When HfSn3O8 (P-42m) (at 2 GPa) is calculated with revPBE, the theoretical smallest direct gap is 1.319 eV. When triclinic Be4Se3S5 (P1) is calculated with GGA-PBE, the theoretical smallest direct gap is 0.862 eV. When a nanosheet of InSb3S6 is calculated with WC, the theoretical smallest direct gap is 1.188 eV. We ran HSE on a nanosheet of WMoSe4 (in-plane strain: +0.5%, biaxial) and found that its theoretical smallest direct gap is 2.046 eV.